- monoclinic Bi2CrCuO6 in C2/m, monoclinic: r2SCAN cell length a 9.940 Å, b-axis length 5.306 Å, D_calc 8.578 g/cm³, average nearest-neighbor distance 1.988 Å, β (conventional cell) 117.1 °, average distance between Bi and its 5 nearest neighbours 2.353 Å
- rhombohedral ordered Sn0.5Ge2.5C in R3m, rhombohedral, ε_biax = +1.5% in the (0001) plane: r2SCAN (remark: without LO-TO splitting) maximum zone-center phonon frequency (no LO-TO splitting) 866 1/cm
- BaSrSeSO8 in P3m1: LDA (remark: doubtful: it includes the strain energy of another functional's geometry) formation energy -2.20 eV/atom
- orthorhombic BiCsLi2 in Pmmn, orthorhombic: PBEsol elastic Debye temperature θD 148.4 K
- tetragonal AgCIrSr2 in P4/mmm, tetragonal: PBEsol incompressibility 71 GPa
- monoclinic Co3NiRh2 in C2/m, monoclinic, +2% uniaxial deformation along [001], cell otherwise fixed: LDA D(E) averaged from about 0.2 eV below to about 0.2 eV above EF 1.504 states/eV per atom, spin polarization around the Fermi energy -20.70 %, maximum spin magnetic moment on a single atom 1.744 Bohr magnetons
- tetragonal Cu2NiPt in I4/mmm, tetragonal: PBEsol D(E) averaged from about 0.2 eV below to about 0.2 eV above EF 1.292 states/eV per atom, VRH shear modulus G 61.64 GPa, Young's modulus E in the Hill approximation 168.7 GPa, unscreened plasma energy averaged over polarisation directions 5.907 eV, Drude plasma frequency for light polarized in the basal plane 6.218 eV, c-axis unscreened plasma energy 5.232 eV
- tetragonal AgBaNaSe4Sn in I-4, tetragonal: r2SCAN+rVV10 average volume per atom 28.5 Å3/atom
- rhombohedral RbTe2Y in R-3m, rhombohedral, cell parameters taken from RbScTe2: DD-PBE0 computed minimum direct band gap 2.596 eV
- Ca2ScRuO6 in Fm-3m: r2SCAN (remark: not the ground state) formation energy -2.65 eV/atom
- rhombohedral S5SeZr3 in R3, rhombohedral: vdW-DF2 average volume per atom 25.5 Å3/atom
- monoclinic AsNa2S4Sc in P2/m, monoclinic: r2SCAN minimum optical phonon frequency ω_min at the Γ point (imaginary modes negative) -95.51 1/cm, direction-averaged optical dielectric constant 7.463, polarization-averaged long-wavelength refractive index 2.732
- tetragonal Au3Pt in P4/mmm, tetragonal: PBEsol elastic Debye temperature θD 167.5 K
- rhombohedral Mo4Ta3 in R3m, rhombohedral: r2SCAN e-ph resistivity at 300 K (I ∥ ab) 6.105 uOhm cm, phonon-limited resistivity along the c axis at 300 K 6.881 uOhm cm, total EPC strength λ 0.231, electron mean free path (EMFP) at 300 K 16.12 nm
- Ag2Zn2In2Se5S in P1: SevenNet-0+D3(BJ) (machine-learned potential) VRH shear modulus G 10.72 GPa, Young's modulus E in the Hill approximation 30.09 GPa, highest Γ-point phonon frequency of the simulation cell 271.9 1/cm, ΔE_mix vs. Cm AgZnInS3 and Cm AgZnInSe3 1.749 meV/atom, Poisson's ratio from the Hill-averaged bulk and shear moduli 0.404, polycrystalline P-wave velocity 3.486 km/s
- cubic AgCl6Cs2Ir in Fm-3m, cubic: PBEsol formation energy -1.15 eV/atom